DFT results

A Ga atom (bonded to 5 O at 1.85 to 2.14 Å) in InGaZnO4 in a low-density amorphous state at 5.53 g/cm³ (quenched structure 3, no defects) was studied in LAK on r²SCAN geometries (remark: such values missed their lab check; a learned potential made the glass), where its ⁷¹Ga quadrupole coupling constant (C_Q) equals 10.6 MHz.